Computed values

PBEsol on HSE06 geometries run on cubic Y2O3 [Ia-3], vacancy of Y, charge +1, spin 1, on the Y site with 6 O at a mean 2.28 Å, about C1 symmetry, nucleus: Y with 6 O at 2.21 to 2.33 Å, 2.28 Å from the atom with the most spin (remark: the state is in doubt; the isotropic part lacks core polarization) finished: ⁸⁹Y Fermi contact coupling a_iso = 2.72 MHz, A_dip(⁸⁹Y) (A∥ = A_iso + 2A_dip) = 0.07 MHz